{"compound": "triclinic Pd₂CoGe₈", "space_group": "P1̄", "method": "PET-OMat-S (machine-learned potential)", "volume [Å³ per atom]": 18}
{"compound": "tetragonal TiSiO₄", "space_group": "I4₁md", "method": "r2SCAN", "volume [Å³ per atom]": 9}
{"compound": "orthorhombic CuPd₂Hf", "space_group": "Pmmn", "method": "PET-OMAD-S (machine-learned potential)", "volume [Å³ per atom]": 15}
{"compound": "orthorhombic Mn₂TaB₄", "space_group": "Immm", "method": "MACE-MPA-0 (machine-learned potential)", "volume [Å³ per atom]": 9}